DFT results

At the HSE06@PBE level, the (110) surface of chalcopyrite MgSiN2 (space group I-42d) (6.5 Å film) shows a calculated bandgap energy of 3.6 eV. Measurements on bulk MgSiN2 (Pna21) find a band gap of 5.6 eV (X-ray emission and absorption).